{"formula": "stibnite Sb2S3", "sg": "Pnma", "case": "sheet, 1 layer", "xc": "rev-vdW-DF2", "effective mass of electrons [m_0]": 0.21}